Crystal & Space group & Case & Functional & Remark & Result \\
\hline
YScIn2N4 & P4/mmm & +3.6% biaxial strain in the (001) plane, other dimensions held & DFT-r2SCAN & doubtful & lowest ω$_{opt}$(Γ) (< 0 if imaginary) -175.5 cm-1 \\
YCuAs & P-6m2 & - & DFT-r2SCAN & - & ρ$_{calc}$ 6.644 g cm⁻³; avg. NN distance r$_{NN}$ 2.585 Å; a-axis lattice constant 4.051 Å; lattice parameter c 3.999 Å; average distance from the Cu site to its 3 nearest neighbors 2.339 Å \\
rock-salt strontium oxide & Fm-3m & +0.8% isotropic strain within the (001) plane & PET-OMat-S (machine-learned potential) & - & E$_{strained}$ − E$_{unstrained}$ 1.194 meV per atom; direction-averaged in-plane stress σ$_{ip}$ (positive for tension) 1.335 GPa \\
CaMgAu$_2$Ga & I-4m2 & - & DFT-r2SCAN & - & bulk resistivity at room temperature 16.5 uOhm cm \\
ordered In$_{0.75}$Ga$_{0.25}$Te & R3m & - & r²SCAN+D3(BJ) & - & calculated smallest direct gap 0.587 eV \\
Ga2Te2S3 & C2/m & - & SevenNet-0+D3(BJ) (machine-learned potential) & doubtful: the cell and its end members may not have kept one structure & mixing energy relative to Ga$_2$Te$_5$ and Ga$_2$S$_5$ in the C2/m structure -26.29 meV per atom \\
RuAl$_3$ & Cmcm & - & DFT-r2SCAN & - & ρ$_{calc}$ 5.050 g cm⁻³; avg. NN distance r$_{NN}$ 2.541 Å; a-axis lattice constant 3.063 Å; b lattice parameter 9.414 Å; lattice parameter c 8.304 Å; average distance from the Ru site to its 9 nearest neighbors 2.575 Å \\
CaCu$_2$As$_2$ & P-3m1 & - & HSE12 & - & calculated electronic band gap 0.00 eV \\
ordered PbSn$_2$Te$_{0.5}$Se$_{2.5}$ & C2 & - & r²SCAN+rVV10 & doubtful: it includes the strain energy of another functional's geometry & formation energy -0.49 eV/atom \\
ordered Mg$_{0.5}$Cd$_{0.5}$As$_2$ & P222$_1$ & (2,2) superlattice & DFT-r2SCAN & - & formation energy -0.29 eV/atom \\
Ba$_3$B$_2$Sn$_3$O$_{12}$ & P-62m & - & DFT-HSE06 & - & calculated smallest direct gap 4.413 eV \\
Cs$_2$AgF$_5$ & P4/mmm & - & DFT (LDA) & - & incompressibility 28 GPa \\